Crystal & Space group & Functional & Result & expt. \\
\hline
Hf$_4$Fe$_4$Ge$_3$Si$_4$ & #139 & r2SCAN meta-GGA & bulk modulus 151 GPa & - \\
LaBiO$_2$ & #66 & r²SCAN+rVV10 & cell volume per atom 21 Å3/atom & - \\
zinc-blende SiC & - & HSE06 hybrid DFT & calculated minimum direct band gap 5.73 eV & smallest direct gap 6.0 eV (3C, 298 K) \\
Bi$_2$NiS$_5$ & #1 & r²SCAN+rVV10 & net spin moment 0.0 μB/atom & - \\
KNbSe$_2$ & #11 & r²SCAN+rVV10 & net spin moment 0.0 μB/atom & - \\
Nb4V2Si5 & Ibam & PBEsol+DMFT at 600 K with a fixed double counting, paramagnetic & E$_g$ (DMFT, paramagnetic) 0.0 eV; ratio of the DMFT effective mass to the band mass 1.20; DMFT electronic specific heat coefficient per formula unit 19.0 mJ/(mol K²); maximum DMFT instantaneous local moment √⟨m_z²⟩ 1.84 μ_B; largest persistent on-site moment along one axis in the paramagnetic DMFT solution 0.20 μ_B & - \\
(C$_4$H$_4$N$_2$)(As$_4$O$_6$)$_2$ & #12 & HSE06+D3 & cell volume per atom 15 Å3/atom & - \\
(0001) Al$_3$BiTe$_3$ surface & R$\bar{3}$m & r²SCAN+rVV10 & surface energy σ 0.1 J m-2 & - \\